orthorhombic Rb2MgSnO4 in Pnnm, no. 58 by r2SCAN+rVV10 → calculated Eg 3.42 eV
NiInF6 in P-1 by r2SCAN+U → calculated Eg 1.04 eV
tetragonal Li3PS4 in I-42m, no. 121 by DFT-HSE06 → calculated Eg 4.04 eV
trigonal K2TiF6 in P-3m1, no. 164 by DFT-HSE06 → calculated Eg 7.25 eV